{"formula": "Cs single atom + V_Se(top) + V_Se(bottom), same column, in free-standing 1H-MoSe₂ monolayer", "xc": "rev-vdW-DF2 on r2SCAN+rVV10 geometries", "remark": "the same calculation in r2SCAN+rVV10 missed its lab check", "binding energy at the most stable site, relative to the free atom (positive = bound) [eV]": 2.55, "transition-state energy relative to the isolated atom, for passage through the sheet [eV]": 3.16, "ΔE at the most stable site, relative to an adatom on the defect-free sheet [eV]": -1.08, "energy at the top of the pass-through path measured from the adatom state on the pristine monolayer [eV]": 4.63}
{"formula": "single Mg atom on freestanding monolayer h-BN with one B vacancy", "xc": "rev-vdW-DF2 on r2SCAN+rVV10 geometries", "remark": "the same calculation in r2SCAN+rVV10 missed its lab check", "binding energy at the most stable site, relative to the free atom (positive = bound) [eV]": 5.96, "transition-state energy relative to the isolated atom, for passage through the sheet [eV]": -4.69, "ΔE at the most stable site, relative to an adatom on the defect-free sheet [eV]": -5.81, "energy at the top of the pass-through path measured from the adatom state on the pristine monolayer [eV]": -4.54}
{"formula": "one Au atom on free-standing monolayer 1H-MoS2 with three empty S columns about one ring", "xc": "rev-vdW-DF2 on r2SCAN+rVV10 geometries", "remark": "the same calculation in r2SCAN+rVV10 missed its lab check", "binding energy at the most stable site, relative to the free atom (positive = bound) [eV]": 4.03, "transition-state energy relative to the isolated atom, for passage through the sheet [eV]": -2.40, "ΔE at the most stable site, relative to an adatom on the defect-free sheet [eV]": -3.13, "energy at the top of the pass-through path measured from the adatom state on the pristine monolayer [eV]": -1.50}
{"formula": "single Ru atom on free-standing 1L 1H-MoS₂ with one S vacancy in the upper face at ε = +4% (biaxial tension)", "xc": "RPBE on r2SCAN+rVV10 geometries", "remark": "the same calculation in r2SCAN+rVV10 missed its lab check", "binding energy at the most stable site, relative to the free atom (positive = bound) [eV]": 4.25, "transition-state energy relative to the isolated atom, for passage through the sheet [eV]": -1.80, "ΔE at the most stable site, relative to an adatom on the defect-free sheet [eV]": -1.78, "energy at the top of the pass-through path measured from the adatom state on the pristine monolayer [eV]": 0.67}
{"formula": "one K atom on free-standing monolayer 1H-MoS2 with Re in place of one Mo", "xc": "rev-vdW-DF2 on r2SCAN+rVV10 geometries", "remark": "the same calculation in r2SCAN+rVV10 missed its lab check", "binding energy at the most stable site, relative to the free atom (positive = bound) [eV]": 1.88, "transition-state energy relative to the isolated atom, for passage through the sheet [eV]": 8.11, "ΔE at the most stable site, relative to an adatom on the defect-free sheet [eV]": -0.26, "energy at the top of the pass-through path measured from the adatom state on the pristine monolayer [eV]": 9.73}
{"formula": "single Hf atom on freestanding monolayer h-BN with one B vacancy", "xc": "rev-vdW-DF2 on r2SCAN+rVV10 geometries", "remark": "the same calculation in r2SCAN+rVV10 missed its lab check", "binding energy at the most stable site, relative to the free atom (positive = bound) [eV]": 12.50, "transition-state energy relative to the isolated atom, for passage through the sheet [eV]": -10.37, "ΔE at the most stable site, relative to an adatom on the defect-free sheet [eV]": -11.72, "energy at the top of the pass-through path measured from the adatom state on the pristine monolayer [eV]": -9.60}
{"formula": "one Ti atom on free-standing pristine monolayer 1H-MoS2, at 2% biaxial tension", "xc": "RPBE on r2SCAN+rVV10 geometries", "remark": "the same calculation in r2SCAN+rVV10 missed its lab check", "binding energy at the most stable site, relative to the free atom (positive = bound) [eV]": 2.11, "transition-state energy relative to the isolated atom, for passage through the sheet [eV]": -0.95}
{"formula": "Rh adatom on free-standing graphene with a F-passivated six-atom pore (one ring missing), one F on each of the 6 rim atoms", "xc": "RPBE on r2SCAN+rVV10 geometries", "remark": "the same calculation in r2SCAN+rVV10 missed its lab check; a lower state that displaces an atom of the sheet isn't counted", "binding energy at the most stable site, relative to the free atom (positive = bound) [eV]": 1.32, "ΔE at the most stable site, relative to an adatom on the defect-free sheet [eV]": -0.42}
{"formula": "single Ru atom on free-standing graphene with an O-doped divacancy (4 rim C atoms replaced by O)", "xc": "RPBE on r2SCAN+rVV10 geometries", "remark": "the same calculation in r2SCAN+rVV10 missed its lab check", "binding energy at the most stable site, relative to the free atom (positive = bound) [eV]": 1.41, "ΔE at the most stable site, relative to an adatom on the defect-free sheet [eV]": -0.49}
{"formula": "Cu", "sg": "Fm3̄m", "case": "Ag_Cu-H_i pair, supercell with 108 lattice sites", "xc": "DFT (r2SCAN)", "remark": "not checked against measurements", "E_bind for the most energetically favourable geometry found (positive if bound) [eV]": 0.015}
{"formula": "Ag adatom on free-standing 1H-phase MoS₂ monolayer with three missing S columns about a single ring", "xc": "rev-vdW-DF2 on r2SCAN+rVV10 geometries", "remark": "the same calculation in r2SCAN+rVV10 missed its lab check", "binding energy at the most stable site, relative to the free atom (positive = bound) [eV]": 3.18, "transition-state energy relative to the isolated atom, for passage through the sheet [eV]": -0.74, "ΔE at the most stable site, relative to an adatom on the defect-free sheet [eV]": -2.47, "energy at the top of the pass-through path measured from the adatom state on the pristine monolayer [eV]": -0.02}
{"formula": "NiAl", "sg": "Pm3̄m", "case": "N_Ni–O_Ni defect pair, with both N and O off-center,, CsCl-type lattice, 108-site simulation cell, r(N–O) = 4.30 Å, nominal site separation 4.96 Å, coordination shells share no host atoms, 4 Al + 1 Ni around N, 3 Al + 1 Ni around O", "xc": "RPBE on rescaled r2SCAN geometries", "remark": "not checked against measurements; may include binding to the vacancies beside the guests; the interaction reaches far, so further shells and periodic images may matter", "E_bind (> 0 attractive, < 0 repulsive) [eV]": 0.145}
{"formula": "single Ti atom on S-deficient freestanding monolayer 1T-ZrS₂, one S atom removed from the top surface", "xc": "HSE06+rVV10 on r2SCAN+rVV10 geometries", "remark": "the same calculation in r2SCAN+rVV10 missed its lab check; a lower state that displaces an atom of the sheet isn't counted; a site away from the opening is lower", "binding energy at the most stable site, relative to the free atom (positive = bound) [eV]": 4.55, "ΔE at the most stable site, relative to an adatom on the defect-free sheet [eV]": -0.31}
{"formula": "one Ga atom on free-standing monolayer 1H-MoSe2 with one Se vacancy in the upper face", "xc": "RPBE on r2SCAN+rVV10 geometries", "remark": "the same calculation in r2SCAN+rVV10 missed its lab check", "binding energy at the most stable site, relative to the free atom (positive = bound) [eV]": 1.66, "transition-state energy relative to the isolated atom, for passage through the sheet [eV]": 2.04, "ΔE at the most stable site, relative to an adatom on the defect-free sheet [eV]": -1.08, "energy at the top of the pass-through path measured from the adatom state on the pristine monolayer [eV]": 2.62}
{"formula": "one Sb atom on free-standing graphene with a single C vacancy whose 3 rim atoms are replaced by N", "xc": "HSE06+rVV10 on r2SCAN+rVV10 geometries", "remark": "the same calculation in r2SCAN+rVV10 missed its lab check", "binding energy at the most stable site, relative to the free atom (positive = bound) [eV]": 2.49, "transition-state energy relative to the isolated atom, for passage through the sheet [eV]": 2.07, "ΔE at the most stable site, relative to an adatom on the defect-free sheet [eV]": -2.30, "energy at the top of the pass-through path measured from the adatom state on the pristine monolayer [eV]": 2.26}
{"formula": "one Cr atom on free-standing monolayer 1T-HfS2 with two S vacancies, one in each face and as close as they can be", "xc": "HSE06+rVV10 on r2SCAN+rVV10 geometries", "remark": "the same calculation in r2SCAN+rVV10 missed its lab check", "binding energy at the most stable site, relative to the free atom (positive = bound) [eV]": 2.61, "transition-state energy relative to the isolated atom, for passage through the sheet [eV]": -0.88, "ΔE at the most stable site, relative to an adatom on the defect-free sheet [eV]": -0.43, "energy at the top of the pass-through path measured from the adatom state on the pristine monolayer [eV]": 1.30}
{"formula": "individual Cr atom on a free-standing 1H-MoSe₂ membrane with a defect cut from its upper face by removing one Mo and three Se atoms bonded to it", "xc": "RPBE on r2SCAN+rVV10 geometries", "remark": "the same calculation in r2SCAN+rVV10 missed its lab check", "binding energy at the most stable site, relative to the free atom (positive = bound) [eV]": 3.88, "transition-state energy relative to the isolated atom, for passage through the sheet [eV]": -2.72, "ΔE at the most stable site, relative to an adatom on the defect-free sheet [eV]": -3.24, "energy at the top of the pass-through path measured from the adatom state on the pristine monolayer [eV]": -2.07}
{"formula": "Ta adatom on a free-standing 1H-WS₂ monolayer containing a single top-layer S vacancy", "xc": "r2SCAN+rVV10", "remark": "this method missed its lab check", "binding energy at the most stable site, relative to the free atom (positive = bound) [eV]": 5.96, "transition-state energy relative to the isolated atom, for passage through the sheet [eV]": -1.80, "energy relative to bulk Ta at its deepest site [eV]": 2.34, "E_f of the penetration transition state (μ_Ta = bulk Ta) [eV]": 6.51, "ΔE at the most stable site, relative to an adatom on the defect-free sheet [eV]": -3.61, "energy at the top of the pass-through path measured from the adatom state on the pristine monolayer [eV]": 0.55}
{"formula": "one Ru atom on free-standing monolayer 1H-MoTe2 with O in place of one Te of the upper face", "xc": "rev-vdW-DF2 on r2SCAN+rVV10 geometries", "remark": "the same calculation in r2SCAN+rVV10 missed its lab check", "binding energy at the most stable site, relative to the free atom (positive = bound) [eV]": 4.71, "transition-state energy relative to the isolated atom, for passage through the sheet [eV]": -2.84, "ΔE at the most stable site, relative to an adatom on the defect-free sheet [eV]": -1.69, "energy at the top of the pass-through path measured from the adatom state on the pristine monolayer [eV]": 0.17}
{"formula": "individual Na atom on a free-standing 1H-MoS₂ membrane with a defect cut from its upper face by removing one Mo and three S atoms bonded to it", "xc": "RPBE on r2SCAN+rVV10 geometries", "remark": "the same calculation in r2SCAN+rVV10 missed its lab check", "binding energy at the most stable site, relative to the free atom (positive = bound) [eV]": 2.05, "transition-state energy relative to the isolated atom, for passage through the sheet [eV]": -0.32, "ΔE at the most stable site, relative to an adatom on the defect-free sheet [eV]": -1.18, "energy at the top of the pass-through path measured from the adatom state on the pristine monolayer [eV]": 0.55}
{"formula": "single W atom on unsupported 1H-phase MoSe₂ monolayer with a pore left by removing one Mo and its full shell of six Se", "xc": "HSE06+rVV10 on r2SCAN+rVV10 geometries", "remark": "the same calculation in r2SCAN+rVV10 missed its lab check; the empty opening is metastable", "binding energy at the most stable site, relative to the free atom (positive = bound) [eV]": 8.58, "transition-state energy relative to the isolated atom, for passage through the sheet [eV]": -7.11, "ΔE at the most stable site, relative to an adatom on the defect-free sheet [eV]": -7.02, "energy at the top of the pass-through path measured from the adatom state on the pristine monolayer [eV]": -5.55}
{"formula": "individual Ru atom on a substrate-free, vacancy-free h-BN single layer", "xc": "HSE06+rVV10 on r2SCAN+rVV10 geometries", "remark": "the same calculation in r2SCAN+rVV10 missed its lab check", "binding energy at the most stable site, relative to the free atom (positive = bound) [eV]": 0.80}
{"formula": "one Mn atom on free-standing pristine monolayer 1H-MoTe2", "xc": "r2SCAN+rVV10", "remark": "this method missed its lab check", "binding energy at the most stable site, relative to the free atom (positive = bound) [eV]": 2.43, "transition-state energy relative to the isolated atom, for passage through the sheet [eV]": 0.18, "energy relative to bulk Mn at its deepest site [eV]": 1.02, "E_f of the penetration transition state (μ_Mn = bulk Mn) [eV]": 3.63}
{"formula": "single In atom on freestanding pristine hexagonal bilayer SiO₂", "xc": "r2SCAN+rVV10", "remark": "this method missed its lab check", "binding energy at the most stable site, relative to the free atom (positive = bound) [eV]": 0.23, "transition-state energy relative to the isolated atom, for passage through the sheet [eV]": 1.06, "energy relative to bulk In at its deepest site [eV]": 2.41, "E_f of the penetration transition state (μ_In = bulk In) [eV]": 3.70}